Calculated properties

crystal	space group	case	functional	remark	result
InGaAl3Sb5	R3m	-3% biaxial strain in the (0001) plane	PBEsol	doubtful: the gap is so narrow that the bands may be inverted	hole eff. mass (directional harmonic avg.) 0.129 m0
rhombohedral Mg3Hg2SeTe4	R3m	+1% equibiaxial strain in (0001)	PBEsol	-	hole eff. mass (directional harmonic avg.) 0.131 m0; E_strain 1.421 meV/atom; average in-plane stress (tensile positive) 0.707 GPa